{"formula": "surface reaction H2_ads + F_ads → HF_ads + H_ads on Ru(0001)", "xc": "optB88-vdW//rev-vdW-DF2", "remark": "the same calculation in rev-vdW-DF2 missed its lab check", "ETS − EIS, with the reactants adsorbed separately as the initial state [eV]": 0.42}
{"formula": "elementary step HCOOH* + Cl* ⟶ HCOO* + HCl* on Cl-precovered Mo(110) at 5.3 Cl per nm²", "case": "slab area 1.12 × 10⁻¹⁴ cm² per cell", "xc": "optB88-vdW//rev-vdW-DF2", "remark": "the same calculation in rev-vdW-DF2 missed its lab check on clean surfaces' barriers; the layer rearranges into a higher form than its reference, and a lower one may exist; only an estimate, as no saddle converged", "ETS − EIS, with the reactants adsorbed separately as the initial state [eV]": 0.95}